Crystal, System, Method, Remark, Result
"Mo(110)-(2×1)-O (0.5 ML, threefold hollow sites)", "reaction HfCp(NMe2)3 → Hf(C5H5)(NMe2)2* + NMe2* (HfCp(NMe2)3 = (cyclopentadienyl)tris(dimethylamido)hafnium), 1.12 nm² cell, gas at 10 Pa", transition-state theory on r2SCAN+rVV10, "this method missed its lab check on sticking probabilities; a higher saddle may lie on the way; crowded by its periodic images; the product can fall back, so it assumes a further step that takes 1 s", "log10 of the net rate per site in s⁻¹, ignoring competing reactions (150 °C) 4.1; log10 of the net rate per site in s⁻¹, ignoring competing reactions (250 °C) 4.1"
bare Ru(0001) slab, "H2 adsorbed on a full inhibitor layer of pivalic acid (bound by tBuCOOH → C5H9O2* + ½ H2; 3.8 per nm²), 1.57 nm² cell, gas at 10 Pa", transition-state theory on r2SCAN+rVV10, this method missed its lab check on layers' densities and losses; a bond of the adsorbed molecule is much longer than in the gas, "log10 of the equilibrium fractional coverage by the intact molecule, ignoring reactions (250 °C) -4.2"
bare W(110) slab, "reaction MoO2Cl2 → MoO2Cl2* (between the inhibitors) at a full inhibitor layer of butanethiol (bound by BuSH → C4H9S* + ½ H2; 6.1 per nm²), less one molecule per cell,, 1.48 nm² cell", rev-vdW-DF2//r2SCAN+rVV10, "not checked against measurements; its electronic state is in doubt; the inhibitors move aside, over an unknown barrier; the reference layer relaxed to a lower form", reaction energy (from the separated reactants to the adsorbed products) -3.99 eV
bare Cu(111) slab, "reaction [C3H2N2]H* + Ru(EtCp)2 → [C3H2N2]Ru(EtCp)* + EtCpH (Ru(EtCp)2 = bis(ethylcyclopentadienyl)ruthenium) at a full inhibitor layer of imidazole (bound by imidazole → C3H3N2* + ½ H2; 6.1 per nm²), less one molecule per cell,, 1.48 nm² cell", r2SCAN+rVV10, a spectator ligand has slipped on or left its metal; an unconfirmed saddle, reacting H-C distance at the transition state 1.30 Å; reacting Ru-N distance at the transition state 2.12 Å; reacting N-H distance at the transition state 2.84 Å; reacting Ru-C distance at the transition state (shortest of 5) 2.11 Å; reacting Ru-C distance at the transition state (longest of 5) 2.19 Å
amorphous SiO2 film surface with an areal OH density of 4.1/nm², "reaction O-[C3H9Si]* + Co(iPr-amd)2 → O-Co(iPr-amd)* + [C3H9Si]iPr-amd (Co(iPr-amd)2 = bis(N,N'-diisopropylacetamidinato)cobalt) at a full inhibitor layer of (dimethylamino)trimethylsilane (bound by SiMe3(NMe2) + H* → SiC3H9* + C2H7N; 2.8 per nm²), 1.45 nm² cell, gas at 10 Pa", transition-state theory on rev-vdW-DF2//r2SCAN+rVV10, "not checked against measurements; a higher saddle may lie on the way; from a constrained structure, not a true saddle; its electronic state is in doubt; one patch of a glass that a learned potential made; the slab has a lower form; with estimated vibrations", "log10 of the net rate per site in s⁻¹, ignoring competing reactions (150 °C) -37.7; log10 of the net rate per site in s⁻¹, ignoring competing reactions (250 °C) -32.0; log10 of the net rate per site in s⁻¹, ignoring competing reactions (350 °C) -28.1"
amorphous HfO2 with 6.7 OH per nm², "HfCl4 adsorbed on a full inhibitor layer of pinacolborane (bound by HBpin + H* → BC6H12O2* + H2; 3.3 per nm²), less one molecule per cell,, 1.19 nm² cell", transition-state theory on ωB97M-V//r2SCAN+rVV10, not checked against measurements; it binds more strongly between the inhibitors; one patch of a glass that a learned potential made; with estimated vibrations, Arrhenius activation energy of molecular desorption (250 °C) 0.55 eV; log10 of the rate constant of molecular desorption in s⁻¹ (150 °C) 9.9; log10 of the rate constant of molecular desorption in s⁻¹ (250 °C) 11.2; log10 of the rate constant of molecular desorption in s⁻¹ (350 °C) 12.0
pristine TiN(100), "reaction Ru(tmm)(CO)3 → Ru(tmm)(CO)2* + CO* (Ru(tmm)(CO)3 = tricarbonyl(trimethylenemethane)ruthenium) at a full inhibitor layer of 1,3-diisopropylimidazol-2-ylidene (bound by IiPr → C9H15N2* + ½ H2; 1.7 per nm²), 1.78 nm² cell", r2SCAN+rVV10, "not checked against measurements; from a constrained structure, not a true saddle; its electronic state is in doubt", activation barrier (from the adsorbed state) 0.98 eV
"Si(100)-(2×1), with one H on each dimer atom, carrying the product of RuO4 → RuO3* + O* (with further changes of bonds, opening one of the surface's Si-Si bonds, with one of its O inserted into a bond of the surface)", "reaction RuO(μ-O)2* + H2 → RuH(OH)(μ-O)2*, 1.18 nm² cell, gas at 10 Pa", transition-state theory on HSE06-D3(BJ)//r2SCAN+rVV10, not checked against measurements; its electronic state is in doubt; the precursor's own reaction is doubtful; the reference surface relaxed to a lower form; the surface rearranged as it relaxed, "Arrhenius activation energy of the reaction from the adsorbed state (250 °C) 0.14 eV; log10 of the forward rate per site in s⁻¹, ignoring the reverse reaction (250 °C) 2.8"
"model Ru native oxide: disordered RuO2 overlayer on Ru(0001), 3.8 OH per nm²", "reaction C2H3O2* + H2O → AcOH + OH* at a full inhibitor layer of acetic acid (bound by AcOH + OH* → C2H3O2* + H2O; 3.8 per nm²), 1.57 nm² cell", RPBE//r2SCAN+rVV10, r2SCAN+rVV10 missed its lab check on layers' densities and losses; a structure isn't fully relaxed; its electronic state is in doubt; one patch of a glass that a learned potential made; other bonds change too, reaction energy (from the separated reactants to the adsorbed products) 0.60 eV; desorption energy of the gaseous product -0.33 eV
4H-SiC(0001) surface with each outermost Si atom capped by a single H, "tricarbonyl(trimethylenemethane)ruthenium adsorbed, 0.98 nm² cell", transition-state theory on HSE06-D3(BJ)//r2SCAN+rVV10, not checked against measurements; on the hexagonally stacked one of this polytype's two terraces, log10 of the rate constant of molecular desorption in s⁻¹ (150 °C) 12.6
"NH2/OH/NH-terminated amorphous Si2N2O (1.7, 3.4 and 3.4 groups/nm², respectively)", "reaction O-H* + Ru(PhEt)(Et-chd) → O-Ru(PhEt)(Et-chd·H)* (Ru(PhEt)(Et-chd) = (1-ethyl-1,4-cyclohexadiene)(ethylbenzene)ruthenium), 1.18 nm² cell, gas at 10 Pa", transition-state theory on rev-vdW-DF2//r2SCAN+rVV10, "this method missed its lab check on sticking probabilities; a lower path may exist; its edge-sharing tetrahedra may be unusually reactive; one patch of a glass that a learned potential made; the product can fall back, so it assumes a further step that takes 1 s; the slab has a lower form", "log10 of the net rate per site in s⁻¹, ignoring competing reactions (150 °C) -14.6; log10 of the net rate per site in s⁻¹, ignoring competing reactions (250 °C) -14.9; log10 of the net rate per site in s⁻¹, ignoring competing reactions (350 °C) -15.1; log10 of the net rate per site in s⁻¹, ignoring competing reactions (450 °C) -15.3"
amorphous Si3N4 surface with 4.3 NH2 nm⁻² and 4.3 NH nm⁻², "reaction N-H* + MoCp2H2 → N-MoH2(C5H5)* + CpH (MoCp2H2 = bis(cyclopentadienyl)dihydridomolybdenum) at a full inhibitor layer of acetic acid (bound by AcOH + NH2* → C2H3O2* + NH3; 4.3 per nm²), less one molecule per cell,, 1.16 nm² cell, gas at 10 Pa", transition-state theory on HSE06-D3(BJ)//r2SCAN+rVV10, not checked against measurements; its edge-sharing tetrahedra may be unusually reactive; one patch of a glass that a learned potential made; the slab has a lower form; with estimated vibrations, log10 of the rate constant of the reaction from the adsorbed state in s⁻¹ (250 °C) -23.3